DFT results

TASK gives a near-interfacial O_i defect in the SiO2-on-Si(001) structure (model #3) (within amorphous SiO2, 2.4 Å off interface 1, attached to 2 Si in charge state q = 0, to 2 Si in charge state q = -2) (remark: one site in one model; one charge is only metastable; the defect moves or rebonds away from this site; its depth differs with its charge; the same calculation in HSE06 missed its lab check) a transition level above valence band of Si (0/-1) of -0.04 eV.